DFT results

bare RuAl(110), surface Al atom (bonded to 6 Ru and 4 Al, and to Mg of the adsorbate; 0.1 Å below the adsorbate-free surface's top heavy atom; one of 2 alike) beside intact adsorbed MgCp2, coverage 1.00 per nm² by r2SCAN+rVV10 (remark: partly dissociated, with a bond stretched by over 18%; at best metastable, as a reacted form is lower) -> shortest Al–Ru bond length 2.52 Å, largest bonded Al–Ru distance 2.60 Å, minimum Al–Al bond length 2.88 Å, largest bond length d(Al–Al) 3.00 Å, interatomic distance of the Al-Mg bond (substrate to adsorbate) 3.01 Å